DFT results

## TiTa2C2 [C2/c]
r2SCAN meta-GGA results
CIELAB lightness: 77
color coordinate a*: -3
CIE 1976 b* coordinate: 6
CIELAB chroma C*: 7

## PdCuGa2 [P4/mmm]
r2SCAN meta-GGA results
CIELAB lightness: 86
color coordinate a*: 0.00
CIE 1976 b* coordinate: 4
CIELAB chroma C*: 4